{"compound": "Si5C", "space_group": "P2/m", "method": "GFN1-xTB (tight binding)", "mean atomic volume [Å3/atom]": 18}
{"compound": "Rh3Au", "space_group": "Cmmm", "method": "r2SCAN", "mean atomic volume [Å3/atom]": 15}
{"compound": "Ni2AgSb", "space_group": "P4/mmm", "method": "PBEsol", "mean atomic volume [Å3/atom]": 14}
{"compound": "Rb3K2AgSb2", "space_group": "R-3m", "method": "PBEsol", "mean atomic volume [Å3/atom]": 38}